Simulation summary

formula; symmetry; theory; minimum Ni–Ni interatomic distance [angstrom]; NN Fe–Ni separation [angstrom]
FeNi3; Pmmn; r²SCAN; 2.46; 2.48